First-principles data

ZrNiSi (P63mc, No. 186), (11-20) slab, 4.0 Å film; LDA; work function Φ: 4.36 eV
TiMn12 (C2/m, No. 12), neutral Mn-site vacancy (V_Mn) (14-fold site), 26-atom cell; PBEsol; mean density of states in a window of roughly ±0.4 eV centred on EF: 1.326 states/eV per atom; electron spin polarization in an energy window around EF: -0.34 %; total spin moment ms of the cell: 2.257 Bohr magnetons; maximum local spin moment: 1.889 Bohr magnetons
PtAuAgZn (P4mm, No. 99); PET-MAD-S 1.6 (machine-learned potential); B0: 125 GPa
Co3Si2 (P-3m1), (0001) surface, 9.3 Å film; PBEsol; mean density of states in a window of roughly ±0.2 eV centred on EF: 0.787 states/eV per atom
germanium oxide (I-4, No. 82), Al on the Ge site (Al_Ge), 1 in 12; PBEsol; total spin moment ms of the cell: 1 Bohr magnetons; maximum local spin moment: 0.276 Bohr magnetons
RbLiZnO2 (I-4m2, No. 119), (1 0 0) slab, 7.0 Å film; HISS (remark: doubtful: it includes the strain energy of another functional's geometry); surface energy: 0.67 J m⁻²
niobium diarsenide (C2/m, No. 12), (1 0 0) slab, 12.2 Å film; PBEsol; work function Φ: 4.68 eV
Co2Ti3Ge4 (C2/m, No. 12); HSE06; mean density of states in a window of roughly ±0.4 eV centred on EF: 0.425 states/eV per atom
Ca2RuAgO6 (R3, No. 146), K on the Ca site (K_Ca) (site 1 of 2), 1 in 14; PBEsol (remark: doubtful: it includes the strain energy of another functional's geometry); substitution energy E_sub: 4.00 eV
Au3Cu12Zn11Ag (Fmm2, No. 42); r2SCAN (remark: doubtful); mean density of states in a window of roughly ±0.4 eV centred on EF: 0.288 states/eV per atom
molybdenum borocarbide (Cmcm, No. 63), (1 0 0) slab, 7.7 Å film; r2SCAN; calculated bandgap: 0.00 eV [measured: bulk Mo2BC (Cmcm): band gap = 0 eV (a metal, no gap)]
rock-salt tantalum monocarbide (Fm-3m, No. 225), Al on the Ta site (Al_Ta), 1 in 16; vdW-DF2; mean density of states in a window of roughly ±0.4 eV centred on EF: 0.349 states/eV per atom